With LAK on r2SCAN geometries, we obtain for an O atom (bonded to 2 In and 1 Zn; 3.94 Å from the defect) at an O vacancy holding one H (charge -1; as H on metal; the missing O was bonded to 2 In, 1 Ga and 1 Zn; nearest metals Zn at 2.1 Å, Ga at 2.2 Å, In at 2.6 Å, Ga at 3.2 Å and In at 3.2 Å) in amorphous InGaZnO4 of low density (4.75 g/cm³) (remark: such values missed their lab check; a learned potential made the glass; it may ionize in a larger cell; metals trap two of the electrons, and in HSE06 such forms are almost never as stable as charge +1; includes a lasting rearrangement of the glass) an oxygen-17 quadrupolar coupling C_Q of 4.44 MHz. With HSE06 on r2SCAN geometries, we obtain for an O atom (bonded to 1 In and 2 Ga; 2.86 Å from the defect) at an O vacancy holding one H (charge +1; as H on metal; the missing O was bonded to 1 Ga and 2 Zn; nearest metals Ga at 1.9 Å, Zn at 2.0 Å, Zn at 2.8 Å, Zn at 3.0 Å and Zn at 3.3 Å) in amorphous In-Ga-Zn oxide (In:Ga:Zn = 2:1:1) (remark: such values missed their lab check; a learned potential made the glass) an oxygen-17 quadrupolar coupling C_Q of 5.74 MHz. Calculations on an O atom (bonded to 1 In, 1 Ga and 1 Zn at 1.87 to 2.05 Å) in amorphous In-Ga-Zn-O (In:Ga:Zn = 1:3:2) (non-defective cell, melt-quench realization 7) with r2SCAN with semicore states (remark: such values missed their lab check; a learned potential made the glass) yield an oxygen-17 quadrupolar coupling C_Q of 3.54 MHz. With HSE06 on r2SCAN geometries, we obtain for an O atom (bonded to 4 In; 3.80 Å from the defect) at interstitial H (charge -1; as a hydroxyl; nearest metals In at 2.4 Å, In at 2.5 Å, In at 2.9 Å, Ga at 2.9 Å and Ga at 3.3 Å) in amorphous In-Ga-Zn-O (In:Ga:Zn = 3:1:1) (remark: such values missed their lab check; a learned potential made the glass; metals trap two of the electrons, and in HSE06 such forms are almost never as stable as charge +1) an oxygen-17 quadrupolar coupling C_Q of -2.27 MHz. Calculations on an O atom (bonded to 4 Zn at 1.94 to 1.99 Å) in amorphous In-Ga-Zn-O (In:Ga:Zn = 3:1:2) (non-defective cell, melt-quench realization 3) with r2SCAN (remark: such values missed their lab check; a learned potential made the glass; the sign means little, as η is near 1) yield an oxygen-17 quadrupolar coupling C_Q of 0.65 MHz and an asymmetry parameter η of the electric field gradient tensor of 0.96. Calculations on an O atom (bonded to 3 In at 2.07 to 2.10 Å) in amorphous In-Ga-Zn-O (In:Ga:Zn = 10:1:1) (non-defective cell, melt-quench realization 2) with r2SCAN (remark: such values missed their lab check; a learned potential made the glass) yield an oxygen-17 quadrupolar coupling C_Q of 5.24 MHz and an asymmetry parameter η of the electric field gradient tensor of 0.16. Calculations on an O atom (bonded to 1 In and 3 Zn; 3.69 Å from the defect) at an O vacancy holding one H (charge -1; as H on metal; the missing O was bonded to 2 In and 2 Zn; nearest metals In at 1.6 Å, In at 1.9 Å, In at 2.5 Å, Zn at 2.5 Å and Zn at 2.8 Å) in amorphous In-Ga-Zn oxide (In:Ga:Zn = 5:1:6) with LAK on r2SCAN geometries (remark: such values missed their lab check; a learned potential made the glass; it may ionize in a larger cell; metals trap two of the electrons, and in HSE06 such forms are almost never as stable as charge +1; includes a lasting rearrangement of the glass; the sign means little, as η is near 1) yield an oxygen-17 quadrupolar coupling C_Q of -1.79 MHz. With LAK on r2SCAN geometries, we obtain for an O atom (neighbours Ga at 1.88 Å (which has 4 O), Zn at 1.94 Å (4 O), In at 2.22 Å (5 O), In at 2.52 Å (6 O); 2.63 Å from the defect) at an O vacancy holding one H (charge +1; as H on metal; the missing O was bonded to 2 In, 1 Ga and 1 Zn; nearest metals Ga at 2.0 Å, Zn at 2.2 Å, In at 2.4 Å, In at 2.6 Å and In at 2.8 Å) in amorphous In-Ga-Zn-O (In:Ga:Zn = 4:1:1) (remark: such values missed their lab check; a learned potential made the glass; the sign means little, as η is near 1) an oxygen-17 quadrupolar coupling C_Q of 3.14 MHz and an asymmetry parameter η of the electric field gradient tensor of 0.94. With HSE06 on r2SCAN geometries, we obtain for an O atom (bonded to 1 Ga and 2 Zn; 3.33 Å from the defect) at interstitial H (charge +1; as a hydroxyl; nearest metals Ga at 2.5 Å, Zn at 2.6 Å, Ga at 2.8 Å, Ga at 3.4 Å and Zn at 3.5 Å) in Ga-Zn-O in the amorphous phase (Ga:Zn at. ratio 5:1) (remark: such values missed their lab check; a learned potential made the glass; includes a lasting rearrangement of the glass) an oxygen-17 quadrupolar coupling C_Q of 4.83 MHz. With LAK on r2SCAN geometries, we obtain for an O atom (neighbours Ga at 1.93 Å (which has 5 O), Zn at 1.98 Å (4 O), In at 2.20 Å (6 O), In at 2.26 Å (5 O); 2.48 Å from the defect) at an O vacancy holding one H (charge +1; as H on metal; the missing O was bonded to 3 In and 1 Zn; nearest metals In at 2.1 Å, In at 2.3 Å, Zn at 2.3 Å, In at 2.4 Å and Zn at 3.2 Å) in amorphous In-Ga-Zn-O (In:Ga:Zn = 4:2:3) (remark: such values missed their lab check; a learned potential made the glass; the sign means little, as η is near 1) an oxygen-17 quadrupolar coupling C_Q of -2.31 MHz and an asymmetry parameter η of the electric field gradient tensor of 0.91. With LAK on r2SCAN geometries, we obtain for an O atom (bonded to 1 In and 2 Ga at 1.82 to 2.19 Å) in In-Ga-O in the amorphous phase (In:Ga at. ratio 1:1) (non-defective cell, melt-quench realization 1) (remark: such values missed their lab check; a learned potential made the glass) an oxygen-17 quadrupolar coupling C_Q of 6.46 MHz. With r2SCAN, we obtain for an O atom (bonded to 1 In, 1 Ga and 2 Zn; 3.42 Å from the defect) at interstitial H (charge +1; as a hydroxyl; nearest metals Zn at 2.3 Å, Ga at 2.4 Å, Ga at 2.7 Å, Zn at 2.8 Å and Zn at 3.2 Å) in amorphous In-Ga-Zn oxide (In:Ga:Zn = 1:1:4) (remark: such values missed their lab check; a learned potential made the glass; includes a lasting rearrangement of the glass) an oxygen-17 quadrupolar coupling C_Q of -2.07 MHz and an asymmetry parameter η of the electric field gradient tensor of 0.85. With LAK on r2SCAN geometries, we obtain for an O atom (bonded to 2 In and 2 Zn; 3.39 Å from the defect) at an O vacancy holding one H (charge +1; as H on metal; the missing O was bonded to 2 In and 2 Zn; nearest metals Zn at 2.0 Å, Zn at 2.1 Å, In at 2.1 Å, In at 2.4 Å and Zn at 3.4 Å) in amorphous In-Zn oxide (In:Zn = 1:2) (remark: such values missed their lab check; a learned potential made the glass) an oxygen-17 quadrupolar coupling C_Q of -3.43 MHz. With LAK on r2SCAN geometries, we obtain for an O atom (bonded to 4 In at 2.13 to 2.25 Å) in In-Zn-O in the amorphous phase (In:Zn at. ratio 5:1) (non-defective cell, melt-quench realization 1) (remark: such values missed their lab check; a learned potential made the glass) an oxygen-17 quadrupolar coupling C_Q of -1.22 MHz. Calculations on an O atom (bonded to 1 Ga and 2 Zn; to 1 In, 1 Ga and 2 Zn without the defect; 2.88 Å from the defect) at an O vacancy holding one H (charge -1; as H on metal; the missing O was bonded to 2 In and 2 Zn; nearest metals In at 1.7 Å, Zn at 1.9 Å, Zn at 2.0 Å, Zn at 2.6 Å and Zn at 3.3 Å) in amorphous In-Ga-Zn-O (In:Ga:Zn = 1:1:2) with HSE06 on r2SCAN geometries (remark: such values missed their lab check; a learned potential made the glass; it may ionize in a larger cell; metals trap two of the electrons, and in HSE06 such forms are almost never as stable as charge +1; includes a lasting rearrangement of the glass) yield an oxygen-17 quadrupolar coupling C_Q of -3.87 MHz. Calculations on an O atom (bonded to 3 Zn; 2.55 Å from the defect) at an O vacancy (charge 0; the missing O was bonded to 1 Ga and 3 Zn; nearest metals Zn at 1.5 Å, Ga at 1.7 Å, Zn at 2.0 Å, Zn at 3.1 Å and Zn at 3.2 Å) in Ga-Zn-O in the amorphous phase (Ga:Zn at. ratio 1:2) with r2SCAN (remark: such values missed their lab check; a learned potential made the glass) yield an oxygen-17 quadrupolar coupling C_Q of 5.12 MHz and an asymmetry parameter η of the electric field gradient tensor of 0.42. Calculations on an O atom (bonded to 1 In and 3 Zn at 1.97 to 2.22 Å) in In-Zn-O in the amorphous phase (In:Zn at. ratio 1:3) (non-defective cell, melt-quench realization 4) with r2SCAN (remark: such values missed their lab check; a learned potential made the glass) yield an oxygen-17 quadrupolar coupling C_Q of -2.40 MHz and an asymmetry parameter η of the electric field gradient tensor of 0.20. Calculations on an O atom (of a hydroxyl; neighbours Zn at 2.06 Å (which has 4 O), Zn at 2.07 Å (4 O), Zn at 2.09 Å (4 O); H at 0.970 Å; 0.97 Å from the defect) at interstitial H (charge +1; as a hydroxyl; nearest metals Zn at 2.4 Å, Zn at 2.5 Å, Zn at 2.5 Å, Zn at 2.6 Å and Zn at 2.7 Å) in In-Zn-O in the amorphous phase (In:Zn at. ratio 1:5) with LAK on r2SCAN geometries (remark: such values missed their lab check; a learned potential made the glass; includes a lasting rearrangement of the glass) yield an oxygen-17 quadrupolar coupling C_Q of -6.61 MHz and an asymmetry parameter η of the electric field gradient tensor of 0.38. With LAK on r2SCAN geometries, we obtain for an O atom (bonded to 1 In, 1 Ga and 2 Zn at 1.89 to 2.21 Å) in amorphous In-Ga-Zn-O (In:Ga:Zn = 2:1:2) (non-defective cell, melt-quench realization 2) (remark: such values missed their lab check; a learned potential made the glass) an oxygen-17 quadrupolar coupling C_Q of 2.12 MHz. With LAK on r2SCAN geometries, we obtain for an O atom (bonded to 3 In; 3.86 Å from the defect) at interstitial H (charge -1; as H on metal; nearest metals In at 1.9 Å, In at 1.9 Å, In at 2.7 Å, In at 2.7 Å and In at 3.4 Å) in amorphous In2O3 (remark: such values missed their lab check; a learned potential made the glass; usually not the lowest form at this charge; includes a lasting rearrangement of the glass) an oxygen-17 quadrupolar coupling C_Q of 4.23 MHz.